MACE-MPA-0 (machine-learned potential) run on O5VW (I4mm, No. 107), at 3 GPa finished: volume = 17.0 Å³/atom